Q: What does r²SCAN+U, Reuss's bound at 300 K give for KFeO₂ (space group I4̄2d)?
A: The B_Reuss at 300 K at the r2SCAN+U level is 53 GPa.

Task: estimate the r²SCAN+U, Reuss's bound at 300 K result for NiAlCrO₄ (space group P4₁22).
Answer: B_Reuss at 300 K at the r2SCAN+U level 214.2 GPa

Task: estimate the r²SCAN+U, Reuss's bound at 300 K result for NiMn(HF₂)₂F₂ (space group P2₁/c).
Answer: B_Reuss at 300 K at the r2SCAN+U level 24 GPa